Within rev-vdW-DF2//r2SCAN+rVV10, the etch step (*Ge)(*GeH)2Ge• + XeF2(g) → (*Ge)(*GeH)2GeF + XeF(g) (the dangling bond taking F from XeF2) on Ge(110), with one H on each top Ge atom (1.36 nm² cell) (remark: not checked against measurements; other bonds change too) is found to have a reaction energy (from the separated reactants to the separated products) of -2.03 eV, a reaction energy (from the separated reactants to the adsorbed products, before desorption) of -4.35 eV and a desorption energy of the gaseous product of 2.32 eV.
Within RPBE//r2SCAN+rVV10, the etch step *RuO + *F → RuOF(g) (the Ru is an adatom, and takes F from the terrace) on Ru(10-10) with a terrace F coverage of 4.4 nm⁻² (cell area 0.92 nm²) (remark: not checked against measurements; its electronic state is in doubt; r2SCAN+rVV10's magnetism here may be an artefact) is found to have a reaction energy (to the adsorbed products, before desorption) of 0.10 eV and a reaction energy (to the adsorbed product in its lowest form found) of -0.58 eV.
the reaction CH2CHCH2* → CH2CHCH* + H* on Ni-terminated δ-Ni2Si(100) (axes b < a < c) precovered with 11.5 Si per nm² (1.05 nm² cell) was studied in optB88-vdW//rev-vdW-DF2 (remark: not checked against measurements; the surface itself rearranges; the layer rearranges into a higher form than its reference, and a lower one may exist), where its reaction energy (each species adsorbed separately) equals 0.21 eV.
Within rev-vdW-DF2, bond scission in adsorbed SiCl3F yielding SiCl3* + F* on the Ni/Si termination of NiSi(010) (Miller indices for b < a < c) (remark: not checked against measurements) is found to have a reaction energy (each species adsorbed separately) of -1.03 eV.
Within optB88-vdW//rev-vdW-DF2, the elementary step O3* → O2* + O* on O-covered Rh(211) with 7.5 preadsorbed O atoms per nm² (A = 1.07 nm²) (remark: not checked against measurements; a stray imaginary mode, so a lower structure may lie near; an adsorbed state may be short-lived; it may split as it lands) is found to have a reaction energy (each species adsorbed separately) of -1.85 eV.
The etch step (*Si)2(*SiCl)SnCl → the surface without it + SnCl2(g) (SnCl2 leaving, with its neighbour's Cl; Sn in place of the reacting Si atom) on (2×1)-reconstructed Si(100) surface with each dimer atom capped by a single Cl (in-plane cell area of 1.18 nm²) was studied in RPBE//r2SCAN+rVV10 (remark: r2SCAN+rVV10 missed its lab check on desorption; for the first to leave a perfect terrace; other bonds change too), where its reaction energy (to the separated products) equals 2.81 eV and its desorption energy of the gaseous product equals -0.51 eV.
Within r2SCAN+rVV10//rev-vdW-DF2, the SiH2I2* → SiH2I* + I* step on Si-terminated t-MoSi2(112) at a N(CH3)2 precoverage of 4.0 nm⁻² (A = 1.24 nm²) (remark: not checked against measurements) is found to have a reaction energy (each species adsorbed separately) of -0.88 eV.
Within RPBE//rev-vdW-DF2, the reaction HfCpCl3* + H* → HfCl3* + CpH* on Hf/N-terminated HfN(100) (remark: this method puts whole depositions too far uphill) is found to have a reaction energy (each species adsorbed separately) of 1.10 eV.
Within optB88-vdW//rev-vdW-DF2, cyclo[CCHCHCHCH]_ad → CHCHCHCHC_ad on the (111) surface of Pt (remark: not checked against measurements) is found to have a reaction energy (each species adsorbed separately) of -0.46 eV.
The etch step (*N)2TiF2 + HF(g) + H2O(g) → (*N)TiF3 + *NH + H2O(g) (HF breaking the Ti-N back bond, with H2O as the proton's relay; once the site has reacted with 1 HF; Ti in place of the reacting Si atom; the site also has a dative bond to *NH2) on β-Si3N4(0001) terminated with 6.0 NH2/nm² and 6.0 NH/nm² (cell area 1.50 nm²) was studied in RPBE//r2SCAN+rVV10 (remark: not checked against measurements; other bonds change too), where its reaction energy (from the separated reactants to the separated products, at the best site found) equals -1.40 eV.
the bond-breaking step that turns adsorbed SiF2CH3 into adsorbed SiFCH3 plus fluorine adatom on Co/Si-terminated CoSi2(110) was studied in RPBE//rev-vdW-DF2 (remark: not checked against measurements), where its reaction energy (each species adsorbed separately) equals 0.28 eV.
dissociation of adsorbed MoCl2 into MoCl* and Cl* on Si-terminated Mo5Si3(110) was studied in RPBE//rev-vdW-DF2 (remark: this method puts whole depositions too far uphill), where its reaction energy (each species adsorbed separately) equals -0.13 eV.